DFT results

* CaTi2Ir2 [I4/mmm]: PET-OMat-S (machine-learned potential) formation energy per atom -0.72 eV per atom
* SrAg2Zn [No. 166]: rev-vdW-DF2 formation energy per atom -0.23 eV per atom
* ordered NdP0.5Sb0.5 [No. 123]: MACE-MPA-0 (machine-learned potential) (remark: not the ground state) formation energy per atom -1.28 eV per atom
* Ge3O4 [No. 14]: rVV10 formation energy per atom -1.51 eV per atom
* Pb4CdS3Se2 [R3m]: DFT-PBEsol formation energy per atom -0.54 eV per atom
* ordered Zr0.5Ti0.5Ge [No. 10]: DFT-HSE06 formation energy per atom -0.59 eV per atom
* spinel In5AgS8: DFT-PBEsol formation energy per atom -0.57 eV per atom
* ordered W0.5Mo0.5Al [No. 6]: DFT (LDA) (remark: doubtful: it includes the strain energy of another functional's geometry) formation energy per atom -0.07 eV per atom
* ordered BaZn2Al0.5Ga0.5Sn [No. 38]: r2SCAN+rVV10 formation energy per atom -0.41 eV per atom
* Ga3AlN3P [No. 160]: DFT-HSE06 (remark: doubtful: it includes the strain energy of another functional's geometry) formation energy per atom -0.49 eV per atom
* Ca3PdAg2 [P4/mmm]: MS2 formation energy per atom -0.33 eV per atom
* VRh2Cu [No. 40]: DFT-HSE06 formation energy per atom -0.30 eV per atom
* Y2ScGa6 [No. 191]: DFT-PBEsol formation energy per atom -0.65 eV per atom
* SrAuZn2Sn [No. 44]: DFT-r2SCAN formation energy per atom -0.46 eV per atom
* Mg3Y6Al2In [No. 71]: MS0 formation energy per atom -0.37 eV per atom
* SrZnOTe [P63mc]: DFT-HSE06 formation energy per atom -1.74 eV per atom
* ordered SnSe1.5Te0.5 [No. 156]: vdW-DF-cx formation energy per atom -0.30 eV per atom
* MgLaCo2P2 [P-3m1]: DFT (LDA) formation energy per atom -0.89 eV per atom
* Cu5Ge [No. 155]: r2SCAN+SOC formation energy per atom 0.01 eV per atom
* LaAgCuZn3 [No. 187]: DFT-HSE06 (remark: doubtful: it includes the strain energy of another functional's geometry) formation energy per atom -0.30 eV per atom
* SnPbSi2 [No. 160]: DFT-PBEsol formation energy per atom 0.31 eV per atom
* TiRhIr2Al8 [No. 123]: DFT-r2SCAN formation energy per atom -0.54 eV per atom
* ThCr2Si2-type SrRh2As2: TPSS formation energy per atom -0.77 eV per atom
* MgZn5O6 [No. 157]: DFT (LDA) (remark: doubtful: it includes the strain energy of another functional's geometry) formation energy per atom -1.94 eV per atom